Simulation summary

We ran r2SCAN+rVV10 on the (100) facet of CaGa₂SiN₄ (I4̄2m) (12.3 Å slab) and found that its CBM depth below vacuum is 4.9 eV.
When the (010) facet of CdZn₂Te₃ (Imm2) (13.2 Å slab) is calculated with HISS, the CBM depth below vacuum is 3.4 eV.
We ran N12 on the (001) facet of indium orthotantalate (C2/m) (6.6 Å slab) and found that its CBM depth below vacuum is 5.7 eV.
When the (101̄1) facet of dilithium hexafluorozirconate (P3̄1m) (12.6 Å slab) is calculated with r²SCAN, the CBM depth below vacuum is 3.2 eV.
We ran TASK on the (110) facet of Ga₂PAs (Pca2₁) (9.6 Å slab) and found that its CBM depth below vacuum is 3.9 eV.
We ran GGA-PBEsol on the (100) facet of Cd₂ZnSeTe₂ (Cmc2₁) (19.8 Å slab) and found that its CBM depth below vacuum is 4.1 eV.
When the (010) facet of CeCoC₂ (Cc) (5.2 Å slab) is calculated with HSE06, the CBM depth below vacuum is 2.7 eV.
When the (110) facet of Rb₃TaSe₂Po₂ (Fmm2) (21.2 Å slab) is calculated with SCAN+rVV10, the CBM depth below vacuum is 3.3 eV.
We ran HSE06 on the (101̄0) facet of InGeO₃ (P3̄1m) (9.2 Å slab) and found that its CBM depth below vacuum is 3.7 eV.
We ran r²SCAN on a film, in (001) orientation, of silver monochloride (thickness ~8 Å, Na replacing the outermost Ag atoms) and found that its CBM depth below vacuum is 2.5 eV.
We ran LDA on a film, in (001) orientation, of BiAlO₃ (thickness ≈ 10 Å, indices referred to the ordered cell, Y substituted for the outermost Bi) and found that its CBM depth below vacuum is 3.0 eV.
When the (11-20) surface of CdHgTe2 (P3m1) (4.6 Å film) is calculated with r²SCAN, the CBM depth below vacuum is 3.4 eV.
We ran optB88-vdW on the (112̄0) facet of Al₄PAsSb₂ (P3m1) (6.2 Å slab) and found that its CBM depth below vacuum is 4.5 eV.
When the (100) facet of In₃Ga₂As₂Sb₃ (I4̄m2) (4.4 Å slab) is calculated with HSE06, the CBM depth below vacuum is 4.0 eV.
We ran optB88-vdW on the (001) facet of gallium orthovanadate (C2/m) (18.6 Å slab) and found that its CBM depth below vacuum is 4.8 eV.
When the (010) facet of CaSn₂Te₃ (Immm) (9.4 Å slab) is calculated with HSE03, the CBM depth below vacuum is 3.5 eV.